{"compound": "TlKSiSeS2", "space_group": "C2/m, #12", "method": "r²SCAN+rVV10", "electrons per atom (filled shells, Se 4p)": 4.6, "band centre from the valence band top (filled shells, Se 4p) [eV]": -1.82, "electrons per atom (filled shells, S 3p)": 4.7, "band centre from the valence band top (filled shells, S 3p) [eV]": -2.64}